DFT results

hydroxylated α-cristobalite SiO2(101) (single silanols, 4.9 OH/nm²), band of the bend of OH bonded to Si (mixed with the Si-O stretch of OH bonded to Si; motion of the slab's own bonds; the higher in wavenumber of 2 such; one mode per cell) at the reacting site after the step O-HfCl3* + iPrOH → O-HfCl2(OiPr)* + HCl (earlier: HfCl4 binds at O-H and loses Cl as HCl), 1.6 nm² per periodic cell
functional: r²SCAN+rVV10
remark: not checked against measurements; the product may have lower forms
IR intensity per cell from the dynamic dipole normal to the surface: 1.0 km/mol